First-principles data

According to r2SCAN, the Cu-Zn-In compound Cu5ZnIn2 [P4/mmm] has a colour CIELAB (L*) of 78, a colour CIELAB (a*) of -3, a colour CIELAB (b*) of -5 and a colour CIELAB (C*) of 6.
According to r2SCAN, Y5Rh6In [Immm] has a colour CIELAB (L*) of 72, a colour CIELAB (a*) of 5, a colour CIELAB (b*) of 11 and a colour CIELAB (C*) of 12.
According to r2SCAN, the Mg-Ag-Zn compound Mg4AgZn2 [R-3m] has a colour CIELAB (L*) of 89, a colour CIELAB (a*) of -3, a colour CIELAB (b*) of -1 and a colour CIELAB (C*) of 3.
According to r2SCAN, the Mg-Ir-Ga compound Mg8Ir2Ga [C2/m] has a colour CIELAB (L*) of 84, a colour CIELAB (a*) of 0.00, a colour CIELAB (b*) of 2 and a colour CIELAB (C*) of 2.
At the r2SCAN level, the Hf-Au-Al compound Hf2AuAl2 [P4/mbm] shows a colour CIELAB (L*) of 76, a colour CIELAB (a*) of 0.00, a colour CIELAB (b*) of 0.00 and a colour CIELAB (C*) of 0.00.
According to r2SCAN+rVV10, Cs3Y2ThS6 (cesium yttrium thorium sulfide) [C2/m] has a colour CIELAB (L*) of 41, a colour CIELAB (a*) of -1, a colour CIELAB (b*) of -8 and a colour CIELAB (C*) of 8.
According to r2SCAN, the Sc-Rh-Cu-Zn compound Sc4Rh2CuZn [R-3m] has a colour CIELAB (L*) of 67, a colour CIELAB (a*) of 4, a colour CIELAB (b*) of 3 and a colour CIELAB (C*) of 5.
At the r2SCAN level, Ca2PtIn8 [P4/mmm] shows a colour CIELAB (L*) of 89, a colour CIELAB (a*) of 0.00, a colour CIELAB (b*) of 2 and a colour CIELAB (C*) of 2.
According to r2SCAN, RhRuO4 [Cmmm] has a colour CIELAB (L*) of 61, a colour CIELAB (a*) of 13, a colour CIELAB (b*) of -5 and a colour CIELAB (C*) of 14.
At the r2SCAN level, the Ca-Au-Al compound Ca2AuAl [P21/m] shows a colour CIELAB (L*) of 83, a colour CIELAB (a*) of 4, a colour CIELAB (b*) of 9 and a colour CIELAB (C*) of 9.
According to r2SCAN, the Mg-In-Ga compound Mg12InGa6 [R-3] has a colour CIELAB (L*) of 94, a colour CIELAB (a*) of 0.00, a colour CIELAB (b*) of 0.00 and a colour CIELAB (C*) of 0.00.
According to r2SCAN, the Ti-Al-Bi compound Ti6AlBi2 [P-62m] has a colour CIELAB (L*) of 74, a colour CIELAB (a*) of 1, a colour CIELAB (b*) of -3 and a colour CIELAB (C*) of 3.
At the r2SCAN level, the Y-Mg-Ir compound YMgIr [Pnma] shows a colour CIELAB (L*) of 79, a colour CIELAB (a*) of 1, a colour CIELAB (b*) of 2 and a colour CIELAB (C*) of 2.
At the r2SCAN level, the Ba-Ag-In compound Ba4AgIn [P4/mmm] shows a colour CIELAB (L*) of 74, a colour CIELAB (a*) of 1, a colour CIELAB (b*) of 11 and a colour CIELAB (C*) of 11.
At the r2SCAN level, the Pd-Cu-Au compound PdCu5Au6 [Cmmm] shows a colour CIELAB (L*) of 83, a colour CIELAB (a*) of 0.00, a colour CIELAB (b*) of 9 and a colour CIELAB (C*) of 9.
According to r2SCAN, Au2PtIn [P4/mmm] has a colour CIELAB (L*) of 77, a colour CIELAB (a*) of -1, a colour CIELAB (b*) of 3 and a colour CIELAB (C*) of 3.
At the r2SCAN level, Sr2Pd4GaSb3 (strontium palladium gallium antimonide) [P-4m2] shows a colour CIELAB (L*) of 80, a colour CIELAB (a*) of -8, a colour CIELAB (b*) of 29 and a colour CIELAB (C*) of 30.
According to r2SCAN, the Ca-Au-Zn-Al compound Ca2Au3ZnAl4 [P-4m2] has a colour CIELAB (L*) of 84, a colour CIELAB (a*) of 1, a colour CIELAB (b*) of 5 and a colour CIELAB (C*) of 5.
At the r2SCAN level, the Sc-Ni-Cu compound Sc6Ni5Cu [Cmmm] shows a colour CIELAB (L*) of 65, a colour CIELAB (a*) of 5, a colour CIELAB (b*) of -3 and a colour CIELAB (C*) of 6.
At the r2SCAN level, the Y-Ru-In compound Y5Ru4In [P4/mmm] shows a colour CIELAB (L*) of 73, a colour CIELAB (a*) of 6, a colour CIELAB (b*) of 5 and a colour CIELAB (C*) of 8.
According to r2SCAN, Zr4InGaN2 (zirconium indium gallium nitride) [P-6m2] has a colour CIELAB (L*) of 79, a colour CIELAB (a*) of -1, a colour CIELAB (b*) of -1 and a colour CIELAB (C*) of 2.
At the r2SCAN level, SrRhCuGe2 [I-4m2] shows a colour CIELAB (L*) of 64, a colour CIELAB (a*) of 10, a colour CIELAB (b*) of -12 and a colour CIELAB (C*) of 16.
At the r2SCAN level, the Y-Zn-Ga compound Y2ZnGa [Fm-3m] shows a colour CIELAB (L*) of 79, a colour CIELAB (a*) of 0.00, a colour CIELAB (b*) of 0.00 and a colour CIELAB (C*) of 0.00.
According to r2SCAN, the Sc-Pt-Al compound Sc4Pt2Al [R-3m] has a colour CIELAB (L*) of 71, a colour CIELAB (a*) of 6, a colour CIELAB (b*) of 6 and a colour CIELAB (C*) of 8.